{"formula": "amorphous oxide of In and Zn in the atomic ratio 2:1", "case": "O atom (bonded to 1 In and 3 Zn; 3.54 Å from the defect) at interstitial H (charge +1; as a hydroxyl; nearest metals In at 2.6 Å, Zn at 2.6 Å, In at 2.7 Å, In at 2.7 Å and In at 3.0 Å)", "xc": "HSE06 on r2SCAN geometries", "remark": "such values missed their lab check; a learned potential made the glass; includes a lasting rearrangement of the glass", "¹⁷O QCC (C_Q) [MHz]": -1.40}